DFT results

H-decorated V_N near the interface between Si3N4 and the polar GaN surfaces, in the GaN, 1.4 Å away from interface 1 with Si3N4, gallium face (0001) by DFT (r2SCAN) (remark: one site in one model; the passivant doesn't stay bonded at the defect; its depth differs with its charge; not checked against measurements) -> H binding energy (positive if bound) relative to interstitial H 4.9 Å into GaN, Fermi level at the GaN VBM 0.80 eV, H trapping energy relative to the H interstitial 4.9 Å into GaN (positive = bound), E_F at the gap center of GaN 0.80 eV